Computed values

We ran DFT-r2SCAN on KReF5 (C2/c, #15) and found that its average volume per atom is 18.8 Å³/atom.
We ran DFT-r2SCAN on BaCa2WN4 (Pbca, #61) and found that its electric field gradient Vzz at Ba is 8.42 ×10²¹ V/m², its ηQ(Ba) is 0.99, its Ba NQCC (absolute value) is 48.1 MHz, its position of the highest-frequency peak in the barium NQR spectrum is 27.7 MHz, its electric field gradient Vzz at W is 6.89 ×10²¹ V/m² and its ηQ(W) is 0.40.
We ran DFT-r2SCAN on Ca2Pt2As (Immm, #71) and found that its CIELAB lightness L* is 76, its CIELAB a* is 2, its b* is 14 and its C*ab is 15.
When Cu2MnGaSe4 (I-4, #82) is calculated with r2SCAN + spin-orbit coupling, the magnetocrystalline anisotropy constant is -0.12 MJ/m³, the magnetocrystalline energy is -0.13 meV per magnetic atom and the spin-only magnetisation is 0.26 T.